Simulation summary

According to DFT (r2SCAN), Ir_i migration in hafnium diboride (HfB2) (space group #191) has a local magnetic moment on Ir in the most stable configuration of 0 μ_B, a relaxation volume Ω_rel of the lowest-energy state of 30.6 Å³, a shortest Ir–B interatomic distance in the most stable configuration of 2.03 Å and a shortest Ir–Hf interatomic distance in the most stable configuration of 2.62 Å.